An O atom (bonded to 2 Ga and 1 Zn; 3.39 Å from the defect) at interstitial H (charge +1; as a hydroxyl; nearest metals Ga at 2.4 Å, Ga at 2.5 Å, Zn at 2.9 Å, Zn at 3.1 Å and Ga at 3.2 Å) in low-density amorphous InGaZnO4 (5.24 g/cm³) was studied in LAK on r2SCAN geometries (remark: such values missed their lab check; a learned potential made the glass), where its ¹⁷O quadrupole coupling C_Q (eQV_zz/h) equals 4.11 MHz.

Within HSE06 on r2SCAN geometries, an O atom (bonded to 2 In and 1 Ga; 3.51 Å from the defect) at an O vacancy (charge 0; the missing O was bonded to 2 In and 1 Ga; nearest metals In at 1.6 Å, In at 1.8 Å, Ga at 2.8 Å, In at 3.2 Å and In at 3.9 Å) in a-InGaZnO (In:Ga:Zn = 4:1:1) (remark: such values missed their lab check; a learned potential made the glass; includes a lasting rearrangement of the glass) is found to have a ¹⁷O quadrupole coupling C_Q (eQV_zz/h) of 4.67 MHz.

An O atom (bonded to 2 In and 1 Ga; 3.46 Å from the defect) at an O vacancy holding two H (charge 0; as two H on metals; the missing O was bonded to 2 In, 1 Ga and 1 Zn; nearest metals Zn at 1.9 Å, Ga at 2.1 Å, In at 2.5 Å, In at 3.1 Å and In at 3.6 Å) in a-InGaZnO (In:Ga:Zn = 3:2:1) was studied in DFT-r2SCAN (remark: such values missed their lab check; a learned potential made the glass), where its ¹⁷O quadrupole coupling C_Q (eQV_zz/h) equals 5.75 MHz and its quadrupolar asymmetry parameter η_Q equals 0.23.

An O atom (bonded to 2 In and 1 Ga; 3.38 Å from the defect) at interstitial H (charge +1; as a hydroxyl; nearest metals Ga at 2.5 Å, Ga at 2.6 Å, In at 2.9 Å, In at 3.3 Å and Zn at 3.5 Å) in a-InGaZnO (In:Ga:Zn = 1:3:2) was studied in HSE06 on r2SCAN geometries (remark: such values missed their lab check; a learned potential made the glass), where its ¹⁷O quadrupole coupling C_Q (eQV_zz/h) equals 5.05 MHz.

An O atom (bonded to 2 Ga and 1 Zn; 2.65 Å from the defect) at interstitial H (charge -1; as a hydroxyl; nearest metals Ga at 2.5 Å, Zn at 2.6 Å, Zn at 2.6 Å, In at 2.6 Å and Zn at 2.7 Å) in a-InGaZnO (In:Ga:Zn = 1:1:4) was studied in HSE06 on r2SCAN geometries (remark: such values missed their lab check; a learned potential made the glass; it may ionize in a larger cell; metals trap two of the electrons, and in HSE06 such forms are almost never as stable as charge +1), where its ¹⁷O quadrupole coupling C_Q (eQV_zz/h) equals 5.62 MHz.

An O atom (bonded to 1 In and 2 Ga; 3.54 Å from the defect) at an O vacancy (charge 0; the missing O was bonded to 2 In and 1 Ga; nearest metals In at 1.8 Å, In at 2.3 Å, Ga at 3.0 Å, Ga at 3.1 Å and Ga at 3.3 Å) in amorphous In-Ga oxide (In:Ga = 1:1) was studied in HSE06 on r2SCAN geometries (remark: such values missed their lab check; a learned potential made the glass), where its ¹⁷O quadrupole coupling C_Q (eQV_zz/h) equals 6.14 MHz.

Within LAK on r2SCAN geometries, an O atom (bonded to 2 In and 2 Zn; 3.04 Å from the defect) at interstitial H (charge -1; as H on metal; nearest metals In at 1.8 Å, Zn at 2.3 Å, Zn at 2.6 Å, Zn at 2.7 Å and In at 3.2 Å) in amorphous In-Zn oxide (In:Zn = 1:1) (remark: such values missed their lab check; a learned potential made the glass; usually not the lowest form at this charge) is found to have a ¹⁷O quadrupole coupling C_Q (eQV_zz/h) of -1.26 MHz.

An O atom (bonded to 1 In, 1 Ga and 2 Zn; 2.63 Å from the defect) at an O vacancy (charge +2; the missing O was bonded to 1 In, 2 Ga and 1 Zn; nearest metals Zn at 2.3 Å, In at 2.6 Å, Ga at 2.8 Å, Ga at 2.9 Å and Ga at 3.1 Å) in a-InGaZnO (In:Ga:Zn = 1:3:6) was studied in HSE06 on r2SCAN geometries (remark: such values missed their lab check; a learned potential made the glass), where its ¹⁷O quadrupole coupling C_Q (eQV_zz/h) equals -3.72 MHz.